With GGA-PBE, we obtain for CsCl-type VRu a ΔH_f of -0.23 eV per atom.

With r²SCAN, we obtain for TlYSe2 (space group R-3m, rhombohedral) a ΔH_f of -1.62 eV per atom.

Calculations on Li2SnGeS4 (space group Cm) with r2SCAN+rVV10 yield a ΔH_f of -0.89 eV per atom.

With r²SCAN, we obtain for In2Sn2Te5 (space group P-3m1, trigonal) a ΔH_f of -0.32 eV per atom.

With HSE, we obtain for Bi2ZnTiO6 (space group R3, rhombohedral) a ΔH_f of -1.80 eV per atom.

With vdW-DF-cx, we obtain for KBa2Se2Cl (space group P3m1) a ΔH_f of -2.03 eV per atom.

With r2SCAN+rVV10, we obtain for RaB2S4 (space group I422, tetragonal) a ΔH_f of -1.10 eV per atom.

With r²SCAN, we obtain for Mg2SnO4 (space group Pbam, orthorhombic) a ΔH_f of -2.47 eV per atom.

With r2SCAN+rVV10, we obtain for Pd3AuTl2Se (space group I4/mmm) a ΔH_f of -0.29 eV per atom.

With r2SCAN+rVV10, we obtain for Bi2InS4I (space group C2/m, monoclinic) a ΔH_f of -0.56 eV per atom.

Calculations on Li6GeSi2O9 (space group Cmc2_1, orthorhombic) with r²SCAN yield a ΔH_f of -2.53 eV per atom.

Calculations on CuTa2Se4 (space group Pm) with GGA-PBE yield a ΔH_f of -0.68 eV per atom.

With r²SCAN, we obtain for Zn3MoN4 (space group Pmn21) a ΔH_f of -0.34 eV per atom.

With r²SCAN, we obtain for AlB2P3O12 (space group C2) a ΔH_f of -2.58 eV per atom.

Calculations on Na3(SH)(SeH)2 (space group Cm, monoclinic) with r2SCAN+rVV10 yield a ΔH_f of -0.74 eV per atom.

Calculations on TiTa6W (space group P4/mmm, tetragonal) with r2SCAN+rVV10 yield a ΔH_f of 0.00 eV per atom.

Calculations on LiBeB4N5 (space group C2/c, monoclinic) with r2SCAN+rVV10 yield a ΔH_f of -1.28 eV per atom.

With r2SCAN+rVV10, we obtain for Li2Si6O13 (space group Ccc2) a ΔH_f of -2.96 eV per atom.

Calculations on Mo2TeO8 (space group P-3m1, trigonal) with r2SCAN+D4 yield a ΔH_f of -1.71 eV per atom.

Calculations on CaMg4Sb2Te2 (space group R-3m) with optB86b-vdW yield a ΔH_f of -0.78 eV per atom.

With r²SCAN, we obtain for Sc3Ti4Ta3O20 (space group Cmmm) a ΔH_f of -3.39 eV per atom.

Calculations on Sr2Ni5Si3 (space group P2_1/m, monoclinic) with r2SCAN+rVV10 yield a ΔH_f of -0.49 eV per atom.

Calculations on Tl4BSe3Br (space group R3m, rhombohedral) with r²SCAN yield a ΔH_f of -0.49 eV per atom.

With GGA-PBEsol, we obtain for CuTiS2 (space group R3m, rhombohedral) a ΔH_f of -1.03 eV per atom.